First-principles data

We ran r2SCAN+rVV10 on rhombohedral Sr2SI2 (R-3m) and found that its E_above_hull is 42 meV/atom, its cohesive energy is 4.09 eV atom⁻¹, its mass density is 4.17 g cm⁻³ and its formation enthalpy with spin-orbit coupling is -2.109 eV atom⁻¹.